Within r2SCAN+U shifted to the HSE06 gap, monoclinic K₂FeO₃ [C2/c] is found to have a n (λ = 589 nm, E at 20° to a) of 1.91, a refractive index along the b axis at 589 nm of 2.30 and a refractive index at 18° from [001] at a wavelength of 589 nm of 2.43.
RbMnAuS2 [Cmme] was studied in r2SCAN+rVV10 shifted to the HSE06 gap, where its refractive index at 589 nm for light polarized along a equals 2.88, its refractive index along the b axis at 589 nm equals 2.38 and its c-axis refractive index at 589 nm equals 2.59.
Within r2SCAN shifted to the HSE06 gap, monoclinic Pb₂GdSbO₆ [C2/m] is found to have a refractive index approximately perpendicular to (001) at a wavelength of 589 nm of 2.34, a refractive index along the b axis at 589 nm of 2.34 and a n (λ = 589 nm, E at 9° to a) of 2.35.
Within r2SCAN shifted to the HSE06 gap + spin-orbit coupling, tetragonal Rb₂(N₃)I [P4/mbm] is found to have a refractive index perpendicular to the c axis at 589 nm of 1.88 and a c-axis refractive index at 589 nm of 1.66.
Within r2SCAN shifted to the HSE06 gap, Ag2TiO3 [C2/c] is found to have a refractive index n at 589 nm for polarisation normal to (100) of 2.47, a c-axis refractive index at 589 nm of 2.48 and a refractive index along the b axis at 589 nm of 2.57.
Sr2WO5 [Cmcm] was studied in r2SCAN shifted to the HSE06 gap, where its refractive index at 589 nm for light polarized along a equals 1.99, its refractive index along the b axis at 589 nm equals 2.00 and its c-axis refractive index at 589 nm equals 2.01.
Within r2SCAN+rVV10 shifted to the HSE06 gap, rhombohedral Tl₄Nd₃DyS₈ [R3̄m] is found to have a refractive index perpendicular to the c axis at 589 nm of 2.76 and a c-axis refractive index at 589 nm of 2.81.
Measurements on TiS2 (P-3m1) find a refractive index of 3.7. Within r2SCAN+rVV10 shifted to the HSE06 gap, rhombohedral titanium disulfide (TiS₂) [R3̄m] is found to have a refractive index perpendicular to the c axis at 589 nm of 4.45 and a c-axis refractive index at 589 nm of 3.77.
tetragonal CsZrF₅ [P4/mmm] was studied in r2SCAN shifted to the HSE06 gap, where its refractive index perpendicular to the c axis at 589 nm equals 1.45 and its c-axis refractive index at 589 nm equals 1.41.
Li4CoF6 [Cmcm] was studied in r2SCAN+U shifted to the HSE06 gap, where its refractive index at 589 nm for light polarized along a equals 1.48, its refractive index along the b axis at 589 nm equals 1.46 and its c-axis refractive index at 589 nm equals 1.46.
TlCu2O2 [Imma] was studied in r2SCAN shifted to the HSE06 gap, where its refractive index at 589 nm for light polarized along a equals 3.24, its refractive index along the b axis at 589 nm equals 3.19 and its c-axis refractive index at 589 nm equals 2.70.
Within r2SCAN+rVV10 shifted to the HSE06 gap, trigonal CaZn₂Sb₂ [P3̄m1] is found to have a refractive index perpendicular to the c axis at 589 nm of 4.33 and a c-axis refractive index at 589 nm of 4.61.